Calculated properties

HSE run on O vacancy decorated with 2 H atoms near the amorphous HfO2/amorphous Al2O3 interface, 0.1 Å into the amorphous Al2O3 from interface 1 (remark: one site in one model; a metastable level; the passivant doesn't stay bonded at the defect; includes a wider rearrangement of the stack; this method missed its lab check) finished: (+4/+3) charge transition level above the VBM of amorphous HfO2 = 4.91 eV, (+3/+2) charge transition level above the VBM of amorphous HfO2 = 1.51 eV
TASK run on interstitial H atom in the vicinity of the a-HfO2/a-SiO2 interface, 3.4 Å into the amorphous SiO2 from interface 1, bonded to 1 O at charge +1, bonded to 1 Si at charge -1 (remark: one site in one model; a metastable level in HSE06; the same calculation in HSE06 missed its lab check) finished: (+1/0) charge transition level above the VBM of amorphous HfO2 = 5.00 eV, (0/-1) charge transition level above the VBM of amorphous HfO2 = 1.42 eV
HSE run on N-on-O substitutional defect near the amorphous HfO2/amorphous InGaZn4O7 heterointerface, 5.5 Å into the amorphous HfO2 from interface 2, at a site bonded to 4 Hf (remark: one site in one model; includes a wider rearrangement of the stack; not converged with the cell's size; this method missed its lab check) finished: (+4/-1) charge transition level above the VBM of amorphous HfO2 = 2.23 eV, thermodynamic transition level (+4/-1), energy below the conduction band minimum of amorphous HfO2 = 3.33 eV